When the reaction imidazole → C3H3N2* + H* (by C-H scission, on the surface's metal atoms) on pristine TiN(100) (1.16 nm² of surface per supercell) is calculated with RPBE//r2SCAN+rVV10 (remark: not checked against measurements; its electronic state is in doubt), the ΔE_rxn (separated reactants → adsorbed products) is 0.23 eV.

We ran DFT (r2SCAN) on Ga-site Pt in wurtzite gallium nitride (P6₃mc, no. 186) (remark: the spin is unsure) and found that its Pt local moment for q = +2 (PAW sphere) is 0.43 Bohr magnetons, its Pt local moment for q = +1 (PAW sphere) is 0.91 Bohr magnetons, its Pt local moment for q = 0 (PAW sphere) is 1.41 Bohr magnetons, its Pt local moment for q = -1 (PAW sphere) is 1.00 Bohr magnetons and its Pt local moment for q = -2 (PAW sphere) is 0.52 Bohr magnetons.

When oxygen vacancy in amorphous In–Ga–O (In:Ga = 2:1) is calculated with r2SCAN + transition-state theory (remark: a learned potential made the glass; not checked against measurements), the SD over samples of the activation energy for defect diffusion (charge +2, 100–400 °C) is 0.25 eV.

We ran ωB97X-D3(BJ) on gaseous IrMeF3⁻ (triplet, anion of: trifluoro(methyl)iridium) and found that its zero-point vibrational energy is 1.134 eV, its min. harmonic vib. freq. is 118 cm⁻¹ and its highest normal-mode frequency (harmonic) is 3105 cm⁻¹.

When the reaction BH3(g) + H* → BH2* + H2(g) (exchange with a surface group; the two bonds swap partners) at a surface Si atom on H-terminated Si₀.₅Ge₀.₅(001)-(2×1), pseudomorphically strained to Si (−2.0%) (slab model with a 2.36 nm² lateral cell) is calculated with r2SCAN+rVV10 (remark: one random arrangement of the alloy), the ZPE shift of the initial-state adsorption energy (before reaction) is 0.12 eV.

We ran DFT-PBEsol on Ba-substituted perovskite SrTiO₃ (2 Ba on Sr sites per 8 formula units) (one quasi-random cell, stress-free, space group Cm, pseudocubic axes a ≤ b ≤ c, single domain at 0 K and fixed strain) (remark: the same calculation in r2SCAN+rVV10 missed its lab check; seems to include a switch that may be irreversible; the cell is polar, so this may be a frozen ferroelectric's response; omits the quantum motion that keeps real SrTiO3 non-polar) and found that its a-axis large-signal dielectric constant κ for a ±1 MV/cm field swing is 251, its P(1 MV/cm) − P(0) along a in the stiffer sense is 12.26 μC cm⁻², its stored energy density at 1 MV/cm along a (stiffer field polarity) is 4.69 J/cm³, its P_ind at 1 MV/cm along the more polarizable of +a and −a is 32.02 μC cm⁻² and its energy stored per unit volume at 1 MV/cm along a, in the more easily polarised sense is 4.28 J/cm³.

We ran LAK + Landauer transport on the Σ19 (331)[1-10] symmetric tilt grain boundary in rock-salt TaC (remark: the same calculation in r2SCAN missed its lab check on pure metals' clean boundaries) and found that its RA product is 2.50 fΩ m², its mean electron reflectivity is 73.6 % and its areal Landauer conductance is 0.2940 ×10¹⁵ S/m².

When the reaction Ir(acac)3* → Ir(acac)2* + acac* on Ir(111) precovered with 1.2 acac per nm² (1.61 nm² cell, acac: acetylacetonate) is calculated with harmonic transition-state theory on optB88-vdW//rev-vdW-DF2 (remark: the same calculation in rev-vdW-DF2 missed its lab check on clean surfaces' barriers; the barrier may be far too high, as the path may not begin at the reactant's lowest pose; any barrier to entering the layer is left out; DFT didn't follow the whole path; may be too fast, as any rise to the separated fragments isn't counted), the log10 of the reactive sticking coefficient at 300 °C, neglecting site blocking by the layer is -3.9.

When Ni3AuSi6 (R-3m) (r2SCAN structure) is calculated with HSE06 + Boltzmann transport with a constant mean free path (remark: the same calculation in r2SCAN missed its lab check; so anisotropic that a polycrystal's value can lie far from the mean), the apparent carrier concentration from the magnitude of the mean Hall coefficient at 295 K is 3.17 ×10²² cm⁻³ and the μH(295 K) per nm of mean free path is 1.12 cm²/(V s).

When the vacancy-H pair (V_O–Hᵢ) in m-hafnium oxide (charge -2, spin 1/2, on the O site with 4 Hf at a mean 2.20 Å, about C1 symmetry, nucleus: Hf with 1 H at 1.96 Å and 6 O at 2.10 to 2.31 Å, 3.22 Å from the atom with the most spin) is calculated with r2SCAN on HSE06 geometries, the ∫(ρ↑ − ρ↓) dV over the atom's Voronoi cell is 0.149 electrons.

When an intermediate structure in the gas-phase conversion of PtCl₂(CO) and H₂ into PtH₂Cl₂(CO) by oxidative addition (singlet, with both the reactant and the product bonds) is calculated with ωB97X-D3(BJ), the S_rel (298 K, 1 bar, separated reactants as zero) is -120.1 J/(mol K) and the Hirshfeld charge of the first reactant fragment is -0.12 e.

We ran harmonic transition-state theory on rev-vdW-DF2 on the reaction Ru(EtCp)(dmpd)* → Ru(cyclo[C(CHCH3)CHCHCHCH])(dmpd)* + H* on Ru(10-11) (dmpd: 2,4-dimethylpentadienyl) (remark: this method missed its lab check on barriers) and found that its log10 k_fwd (s⁻¹) at 200 °C is 10.4, its log10 k_fwd (s⁻¹) at 300 °C is 10.9, its log10 k_fwd (s⁻¹) at 400 °C is 11.2 and its log10 γ at 300 °C, γ = reaction probability per gas-surface collision is 0.0.

When the reaction O-H* + Hf(NEtMe)4 → O-Hf(NEtMe)3* + HNEtMe (first ligand exchange) on hydroxylated bixbyite In₂O₃(111) with 3.4 bridging OH/nm² (slab model with a 1.78 nm² lateral cell) is calculated with HSE06-D3(BJ)//r2SCAN+rVV10 (remark: r2SCAN+rVV10 missed its lab check on barriers; a barrierless path may exist), the activation energy from the adsorbed state is 0.16 eV, the transition state energy with respect to the isolated reactants is -1.97 eV, the reverse barrier height with respect to the products in their adsorbed state is 0.23 eV and the overall kinetic barrier for reaction and desorption (largest cumulative climb between any state and a later one) is 1.15 eV.

We ran HISS on interstitial F in amorphous In-Ga-O with an In/Ga atomic ratio of 1/1 (site occupied as fluoride at defect charge -1, F shared by two In cations 2.16 and 2.18 Å away, electron chemical potential at the CBM, ½F₂ reference state) (remark: a learned potential made the glass; not checked against measurements; one site in one model; includes a lasting rearrangement of the glass) and found that its ΔEf (charge -1) is -3.71 eV.

We ran transition-state theory on optB88-vdW//r2SCAN+rVV10 on the reaction [C4H9S]* + MoO2Cl2 → Cl* + [C4H9S]MoO2Cl at a full inhibitor layer of butanethiol (bound by BuSH → C4H9S* + ½ H2; 6.1 per nm²) on bare Co(0001) (1.47 nm² cell, gas at 10 Pa) (remark: not checked against measurements; from a constrained structure, not a true saddle; the separated products may be too high; the top may be a constrained point on the way into the layer; with estimated vibrations) and found that its log10 of the net turnover frequency in s⁻¹ at 250 °C, neglecting competing reactions is -22.4, its log10 of the net turnover frequency in s⁻¹ at 400 °C, neglecting competing reactions is -17.5 and its log10 of the net turnover frequency in s⁻¹ at 550 °C, neglecting competing reactions is -14.3.

When the gas-phase dissociative electron attachment e⁻ + GeF4(SMe2) → GeF3(SMe2) + F⁻ is calculated with r2SCAN-D4//ωB97X-D3(BJ) (remark: not checked against measurements), the Eth (thermochemical, 0 K) is 1.66 eV.

We ran RPBE on r2SCAN+rVV10 geometries on one V atom on free-standing monolayer h-BN with a 21.8° tilt boundary of pentagons and heptagons, with B-B bonds (remark: not checked against measurements; assumes that the spin changes freely) and found that its through-layer migration barrier for an atom landing on the upper face, relative to its landing site is 1.70 eV and its bottom-to-top penetration barrier (Eb) from the as-landed adsorbed state is 1.36 eV.

When the gas-phase dissociative ionization e⁻ + Hf(NH2)(NMe2) → Hf(NMe2) + NH2⁺ + 2 e⁻ is calculated with ωB97M-V//ωB97X-D3(BJ) (remark: not checked against measurements), the Eth (thermochemical, 0 K) is 15.52 eV.

We ran RPBE on r2SCAN geometries on one impact of a neutral 35 eV Ar atom on bare Cu(111) surface (normal incidence, aimed 0.1 Å from the topmost Cu atom, impact parameters 0.10 Å to top-layer Cu and 1.36 Å to Cu lying 2.1 Å below the top, slab temperature 0 K, at maximum force on the projectile) (remark: not checked against measurements; one trajectory, not a mean) and found that its relative potential energy (reference: substrate at rest, projectile far from the surface) is 23.71 eV.

When SiF adsorbed on Mo(321) (slab area 1.11 × 10⁻¹⁴ cm² per cell) is calculated with rev-vdW-DF2 (remark: at best metastable in rev-vdW-DF2; a forced packing, past saturation), the integral formation energy per adsorbate at 12.6 nm⁻² coverage, vs. HF(g), SiH₄(g) and H₂(g) is -2.21 eV.

We ran dielectric-dependent range-separated hybrid r2SCAN on an adatom of Hf on free-standing monolayer 2H-MoTe2 and found that its favoured charge state q for EF in the middle of the gap is 1 e, its q_max (stable charge states) is 1 e and its q_min (stable charge states) is -1 e.

We ran DFT (r2SCAN) on m-phase Hf₀.₅Zr₀.₅O₂ (P21/c) with a titanium content of 6.25% of all cations (epitaxially strained to the (111) plane of the polar phase at -1% biaxial strain, in its own lowest-energy orientation, single Hf₁₅Zr₁₅Ti₂O₆₄ SQS) (remark: not checked against measurements; the monoclinic phase is strongly distorted) and found that its mean strain-clamped static permittivity, electronic plus ionic is 24.0, its static permittivity normal to the film at fixed strain, with its long axis at about 55° to the film's normal, its twofold axis at about 55° to the film's normal and the normal within its acute angle is 21.6, its direction-averaged optical permittivity is 4.78, its smallest principal static relative permittivity, strain-clamped is 16.6, its middle eigenvalue of the static dielectric tensor at fixed strain is 23.8 and its largest principal low-frequency dielectric constant, clamped (fixed strain) is 31.5.

We ran scalar-relativistic ωB97M-V on a pair of neutral As and I atoms in vacuum (lowest-energy state found, with respect to the isolated atoms) (remark: not checked against measurements) and found that its interaction energy at a separation of 2.2 Å is -1.536 eV and its interaction energy at a separation of 2.4 Å is -2.214 eV.

When an O atom (bonded to 2 Ga and 1 Zn at 1.79 to 1.94 Å) in amorphous In-Ga-Zn oxide (In:Ga:Zn = 1:1:2) (defect-free, quenched sample 6) is calculated with r2SCAN with semicore states (remark: such values missed their lab check; a learned potential made the glass), the ¹⁷O NMR quadrupolar coupling parameter C_Q is 5.40 MHz.

When a Ga atom (bonded to 4 O; 3.00 Å from the defect) at interstitial H (charge -1; as a hydroxyl; nearest metals Zn at 2.4 Å, Ga at 2.5 Å, Zn at 2.5 Å, Zn at 2.5 Å and Ga at 3.0 Å) in amorphous Ga-Zn oxide (Ga:Zn = 1:2) is calculated with DFT (r2SCAN) (remark: not checked against measurements; a learned potential made the glass; metals trap two of the electrons, and in HSE06 such forms are almost never as stable as charge +1; without the cell's charged background, about 0.2 eV higher per unit of positive charge; with the core hole its sign may differ), the Ga 1s binding energy shift without final-state effects, relative to the Ga average in the defect-free film is -0.23 eV and the initial-state contribution to the Ga 1s binding energy shift, referenced to the same atom with no defect present is -0.14 eV.

We ran r2SCAN+rVV10//rev-vdW-DF2 on H₂* → 2 H* on PF₃-precovered Rh(111) (3.0 PF₃/nm²) (slab area 1.01 × 10⁻¹⁴ cm² per cell) (remark: the same calculation in rev-vdW-DF2 missed its lab check on clean surfaces' barriers; it may split as it lands; the slab's lower magnetic state isn't used) and found that its ETS − EIS, with the adsorbed reactant as initial state is 0.01 eV.

We ran r2SCAN-D4//ωB97X-D3(BJ) on the gas-phase dissociative electron attachment e⁻ + Zn(OH)(Me-amd) → Zn(OH) + Me-amd⁻ (Me-amd: N,N'-dimethylacetamidinato) (remark: not checked against measurements) and found that its Eth (thermochemical, 0 K) is 1.86 eV.

When Bi in place of Pb at the 180° domain wall on (100) in tetragonal PbTiO3 (with a and b clamped to SrTiO3, charge +1, defect at (0, 0, 0) of the non-polar parent's cell, one defect per 65 Å² of wall) is calculated with r2SCAN+rVV10 (remark: not checked against measurements; uncorrected for its images' field, which can attract the wall), the defect binding energy at the domain wall, where positive values favor binding is 0.012 eV and the absolute energy difference between the two domains is 0.001 eV.

We ran DFT (r2SCAN) on a Zn atom (bonded to 4 O; 3.14 Å from the defect) at interstitial H (charge -1; as a hydroxyl; nearest metals In at 2.7 Å, In at 2.8 Å, In at 2.9 Å, Ga at 2.9 Å and Zn at 3.1 Å) in In-Ga-Zn oxide (amorphous, 3:1:1 metal atomic ratio) (remark: such values missed their lab check; a learned potential made the glass; it may ionize in a larger cell; metals trap two of the electrons, and in HSE06 such forms are almost never as stable as charge +1; includes a lasting rearrangement of the glass) and found that its C_Q(⁶⁷Zn) is 31.0 MHz and its asymmetry ηQ of the quadrupole coupling tensor is 0.83.

We ran PBE0-D3(BJ) on gaseous [Re(CO)5]2 and found that its r_min(Re–C), centre to ligand is 1.927 Å, its largest Re-C separation between central Re and a ligand C is 1.989 Å, its intrinsic atomic orbital charge on the central Re is 0.36 e, its Bader charge of the central Re atom is 1.14 e and its M···M distance (M = central atom) is 3.078 Å.

We ran r2SCAN+rVV10 on a parallel bilayer of WS2 sliding from AbA BcB to AbA CaC stacking (under a vertical pressure of 2 GPa, sites lettered from the bottom, anions in capitals) (remark: not checked against measurements) and found that its 2D stiffness coefficient C11 of a single layer is 159.1 N/m and its 2D stiffness coefficient C12 of a single layer is 35.3 N/m.

We ran r2SCAN+rVV10 on P21/c monoclinic ZrO₂ with 6.25% La and 6.25% Ga cation-site substitution and 3.12% compensating O-site vacancies (zero stress, one Zr₂₈La₂Ga₂O₆₂ special quasirandom structure (SQS)) (remark: not checked against measurements; the polar phase is strongly distorted) and found that its energy difference from the polar Pca2_1 phase, E − E(Pca2_1) is -10.7 meV per formula unit.